Computed values

formula	method	remark	thermochemical threshold energy at 0 K [eV]
the gas-phase dissociative electron attachment e⁻ + MgCl(OiPr) → Mg(OiPr)⁻ + Cl	CCSD(T)//ωB97X-D3(BJ)	not checked against measurements	3.52
reaction CoCl2Br(g) + e⁻ → CoClBr⁻(g) + Cl(g)	ωB97M-V//ωB97X-D3(BJ)	not checked against measurements	-0.97